Simulation summary

HSE06 gives a vacancy of Si next to interstitial O in 4H-SiC [P63mc] (4H polytype, charge +1, spin 1/2, on the hexagonal site of Si, about Cs symmetry, nucleus: C with 3 Si at 1.84 Å, with the most spin) (remark: a lower, rearranged state exists) an isotropic ¹³C hyperfine coupling a of 95.1 MHz, an axial ¹³C hyperfine coupling b (A∥ = a + 2b) of 63.1 MHz, a net spin on the atom (in its Voronoi cell) of 0.713 electrons, a net s spin on the atom (in its PAW sphere) of 0.026 electrons and a net p spin on the atom (in its PAW sphere) of 0.357 electrons.